compound & space group & system & theory & remark & result \\
\hline
gaseous MoF2Cl3 & - & - & PBE0-D3(BJ) & - & dipole moment 0.23 D; HOMO energy -7.99 eV; calculated HOMO-LUMO gap 2.87 eV; zero-point energy 23.2 kJ/mol; standard entropy at 298 K 387 J/(mol K); harmonic wavenumber of the strongest infrared band 413 cm-1 \\
H-saturated Si(110) (one H bonded to each top Si atom) after 6.4 H per nm² has been adsorbed & - & removal of one surface atom as SiH3(g), 1.25 nm² supercell & rev-vdW-DF2//r2SCAN+rVV10 & not checked against measurements; a rebuilt layer, which a real surface needn't reach; an upper bound & removal energy (at the easiest site found, with any ligands taken from the surface) 3.16 eV \\
otherwise bare Ge(001)-(2×1) strained −3.0% in plane & - & reaction SiH2* → SiH* + H* (decomposition of an adsorbed fragment; the group's H moves to a surface Ge atom that is two bonds from its site) bridging the two atoms of one dimer (Ge and Ge), 2.41 nm² supercell & transition-state theory on r2SCAN+rVV10 & this method missed its lab check on barriers; the surface rearranged as it relaxed & log10 of the rate constant of crossing the barrier in s⁻¹ (300 °C) 1.3; log10 of the rate constant of crossing the barrier in s⁻¹ (400 °C) 3.0; log10 of the rate constant of crossing the barrier in s⁻¹ (500 °C) 4.3 \\
low-density a-InGaZnO₄ (ρ = 5.53 g/cm³) & - & Zn atom (bonded to 4 O; 2.37 Å from the defect) at interstitial H (charge -1; as a hydroxyl; nearest metals Zn at 2.4 Å, Zn at 2.4 Å, Ga at 2.5 Å, In at 2.9 Å and Ga at 2.9 Å) & LAK on r2SCAN geometries & such values missed their lab check; a learned potential made the glass; metals trap two of the electrons, and in HSE06 such forms are almost never as stable as charge +1; includes a lasting rearrangement of the glass & quadrupole coupling C_Q of ⁶⁷Zn -15.1 MHz \\
Ga₂O₃ (amorphous) & - & O atom (bonded to 3 Ga at 1.85 to 1.95 Å), quenched structure 3, no defects & r2SCAN with semicore states & such values missed their lab check; a learned potential made the glass & quadrupole coupling C_Q of ¹⁷O 6.09 MHz \\
the reaction Ta(NH3)Cl4* → Ta(NH2)Cl4* + H* on N-terminated ε-TaN(10-11) & - & - & harmonic transition-state theory on rev-vdW-DF2 & this method missed its lab check on barriers; a bond is so stretched that an adsorbate may be little more than its pieces & log10 of the backward rate constant in s⁻¹ (300 °C, per site at unit coverages) -4.7 \\
freestanding ZrO₂ membrane with (111) faces and 5 cation layers, derived from the polar oIII polymorph (Pca2_1) & - & c-axis polarization, 46 Å² cell, 3 H₂O added to each surface, 1 H⁺ relocated from the positively poled to the negatively poled surface & PBEsol on r2SCAN+rVV10 geometries & not checked against measurements & surface energy (mean of both faces, relative to the crystal and free H2O at 0 K) -0.08 J/m2; energy relative to the bulk monoclinic (P21/c) phase and free H2O at 0 K 29.0 meV per cation; energy of the crystal that it was cut from relative to the bulk monoclinic (P21/c) phase 52.3 meV per cation; energy change from the bare film (per cell, taking up H2O, negative if favorable) -7.840 eV \\
reaction Co(tmeda)Cl2* → CoCl2* + tmeda* on Si-terminated CoSi2(111) & - & tmeda: tetramethylethylenediamine & r2SCAN+rVV10//rev-vdW-DF2 & the same calculation in rev-vdW-DF2 missed its lab check; the barrier may be far too high, as the path may not begin at the reactant's lowest pose; only an estimate, as no saddle converged & activation barrier from the adsorbed reactant 0.15 eV; energy of the transition state relative to the gas-phase reactant -1.73 eV \\
an isolated pair of neutral I and Os atoms & - & lowest electronic state found, relative to the separate atoms & scalar-relativistic MP2 & not checked against measurements & interaction energy (1.1 Å apart) 209.7 eV \\
Si2ON2 & Cmc21 & Er on Si's site & HSE06 & - & distance from the Er atom to its nearest neighbour, O (charge +3) 2.06 Å; displacement of the Er atom from the lattice site (charge +3) 2.48 Å; distance from the Er atom to its nearest neighbour, O (charge 0) 2.03 Å; displacement of the Er atom from the lattice site (charge 0) 0.78 Å; distance from the Er atom to its nearest neighbour, O (charge -1) 2.03 Å; displacement of the Er atom from the lattice site (charge -1) 0.35 Å \\
Mo(321) slab with a CN adsorbate layer & - & supercell area of 1.11 nm² & rev-vdW-DF2 & the surface itself rearranges; a forced packing, past saturation & work function (11.7 per nm²) 7.00 eV; mean Bader charge per adsorbate (11.7 per nm²) -1.01 e; work function (12.6 per nm²) 7.67 eV; mean Bader charge per adsorbate (12.6 per nm²) -0.95 e \\
amorphous InGaZn₄O₇ capped with amorphous HfO₂ & - & Hf atom (bonded to 7 O at 2.04 to 2.63 Å; 3.1 Å into the amorphous HfO2 from the interface) in a stack & r2SCAN ΔSCF on HSE06 geometries & atoms' shifts narrowly missed their lab check; one small model of the interface; the frozen core made Hf's shifts 21% too large in test molecules & core-level Hf 4f binding-energy shift (relative to the mean line inside the amorphous HfO2) -0.13 eV \\